Calculated properties

* O2PbSn (space group P4/nmm), ultrathin sheet, 3 layers: rev-vdW-DF2 (remark: doubtful) ionization energy 3.71 eV
* CaPd2As2 (space group I4/mmm), (100) surface, 8.7 Å film: RPBE (remark: doubtful: it includes the strain energy of another functional's geometry) E_surf 0.61 J m-2
* Bi3Se4 (space group R-3m), ultrathin sheet, 1 layer: LDA (VWN) computed band gap 0.00 eV
* BiInS3, Sn substituting for In in a sheet, 1 in 7: HSE06@PBE computed largest spacing between adjacent energy levels near the Fermi level 1.122 eV, computed E_gap (HOMO-LUMO) 0.600 eV, total spin magnetic moment of the cell 1 μ_B, highest spin magnetic moment among all atomic sites 0.158 μ_B
* CoWP (space group Pnma), (001) surface, 10.1 Å film: r²SCAN+SOC (remark: doubtful: it includes the strain energy of another functional's geometry) E_surf 2.55 J m-2
* P2Pd (space group C2/c): DFT (LDA) highest Γ-point phonon frequency of the simulation cell 465.1 cm-1
* MoW2Te6, sheet: LAK conduction band minimum below the vacuum level 3.36 eV
* Cd3S2Se (space group I-4m2): DFT (PBE) volume per atom 27.2 Å^3/atom